DFT results

Formula & Symmetry & Method & Result \\
\hline
rhombohedral magnesium ruthenium iridium silicide (Mg2Ru4IrSi3) & No. 160 & r2SCAN & magnetization M 0.00 μB per atom \\
orthorhombic rubidium potassium oxide (Rb2K4O3) & No. 63 & r2SCAN & atomic volume 22.9 Å³/atom \\
tetragonal intermetallic MnRhIr2 & No. 123 & PBE & atomic volume 13.8 Å³/atom \\
monoclinic ZnPt(CN)3 & No. 11 & r2SCAN & magnetization M 0.00 μB per atom \\